formula  space group  case  method  result
Mo3VS7Te  Pm  Sb substituting for S (site 7 of 7), 1 in 14  SG4  density of states within about 0.4 eV of the Fermi level 0.366 states/eV per atom
Sc3Ti2TaN6  C2/m, No. 12  vanadium substituting for titanium, 1 out of 6  PBEsol  density of states within about 0.4 eV of the Fermi level 0.332 states/eV per atom; spin polarisation near the Fermi level 1.18 %; net spin moment of the cell 0.565 μB